| Formula | System | Method | Remark | Result |
|---|---|---|---|---|
| pristine (100) surface of TiN | reaction Ru(tmm)(CO)3 → Ru(tmm)(CO)2* + CO* (Ru(tmm)(CO)3 = tricarbonyl(trimethylenemethane)ruthenium) at a full inhibitor layer of octylphosphonic acid (bound by OctPO3H2 → PC8H18O3* + ½ H2; 5.0 per nm²), less one molecule per cell,, 1.78 nm² supercell | rev-vdW-DF2//r²SCAN+rVV10 | not checked against measurements; from a constrained structure, not a true saddle; its electronic state is in doubt | ETS − EIS, with the adsorbed state as initial state (IS) 3.72 eV |
| bare TaN(100), cubic phase, distorted | reaction pyridine → C5H4N* + H* (by C-H scission, with the H going to the surface's N), 1.54 nm² supercell | RPBE//r²SCAN+rVV10 | r2SCAN+rVV10 missed its lab check on barriers; a structure isn't fully relaxed; its electronic state is in doubt; the ideal slab's distortion is peculiar to this cell | ETS − EIS, with the adsorbed state as initial state (IS) 1.74 eV; transition-state energy relative to the separated reactants 1.16 eV |
| fully H-covered 4H-SiC(0001) with one adatom on each top Si site | reaction Si-H* + Ru(PhEt)(Et-chd) → Si-Ru(PhEt)(Et-chd·H)* (Ru(PhEt)(Et-chd) = (1-ethyl-1,4-cyclohexadiene)(ethylbenzene)ruthenium), 0.98 nm² supercell | r²SCAN+rVV10 | this method missed its lab check on barriers; a lower path may exist; crowded by its periodic images; its electronic state is in doubt; on the hexagonally stacked one of this polytype's two terraces; the path was followed in a higher electronic state; the saddle may be that of another motion | ETS − EIS, with the adsorbed state as initial state (IS) 3.04 eV |
| a-HfO2 with a surface OH coverage of 6.7 per nm² | reaction C5H7O2* + H2O → Hacac + OH* at a full inhibitor layer of acetylacetone (enol) (bound by Hacac + OH* → C5H7O2* + H2O; 3.3 per nm²), 1.19 nm² supercell | ωB97M-V//r²SCAN+rVV10 | r2SCAN+rVV10 missed its lab check on layers' densities and losses; a lower path may exist; one patch of a glass that a learned potential made; the saddle may be that of another motion | ETS − EIS, with the adsorbed state as initial state (IS) 1.99 eV; transition-state energy relative to the separated reactants 1.08 eV |
| a-SiO2 with a surface OH coverage of 4.1 per nm² | reaction C2H6ClSi* + H2 → C2H7ClSi + H* at a full inhibitor layer of dichlorodimethylsilane (bound by SiMe2Cl2 + H* → SiC2H6Cl* + HCl; 2.8 per nm²), 1.45 nm² supercell | rev-vdW-DF2//r²SCAN+rVV10 | r2SCAN+rVV10 missed its lab check on layers' densities and losses; one patch of a glass that a learned potential made; the slab has a lower form | ETS − EIS, with the adsorbed state as initial state (IS) 2.49 eV; transition-state energy relative to the separated reactants 2.42 eV; reaction energy before product desorption, relative to the separated reactants 0.92 eV; ΔE_rxn (separated reactants → separated products) 1.26 eV; gaseous product desorption energy 0.34 eV |
| dimerized Si(100)-(2×1) surface saturated with one Cl atom per dimer atom | reaction MoOCl4 → MoOCl4 (which only trades Cl with the surface, and is left with no bond to it), 1.18 nm² supercell | rev-vdW-DF2//r²SCAN+rVV10 | r2SCAN+rVV10 missed its lab check on barriers; the saddle covers only part of the step | ETS − EIS, with the adsorbed state as initial state (IS) 0.94 eV; transition-state energy relative to the separated reactants 0.54 eV |
| amorphous WO3 with 4.1 OH per nm² (a model of tungsten's native oxide), carrying the product of O-H* + Ru(acac)2(CO)2 → O-Ru(acac)(CO)2* + Hacac | reaction Ru(acac)(CO)2* + H2 → RuH(CO)2* + Hacac, 1.46 nm² supercell | rev-vdW-DF2//r²SCAN+rVV10 | not checked against measurements; a lower path may exist; one patch of a glass that a learned potential made; the precursor's own reaction is doubtful | ETS − EIS, with the adsorbed state as initial state (IS) 1.51 eV; transition-state energy relative to the separated reactants 1.43 eV |
| a-Al2O3 with a surface OH coverage of 7.2 per nm² | reaction O-H* + SiHCl3 → O-SiCl3* + H2, 1.11 nm² supercell | rev-vdW-DF2//r²SCAN+rVV10 | r2SCAN+rVV10 missed its lab check on barriers; a higher saddle may lie on the way; includes a surface proton's move; one patch of a glass that a learned potential made; other bonds change too; the slab has a lower form | ETS − EIS, with the adsorbed state as initial state (IS) 0.65 eV |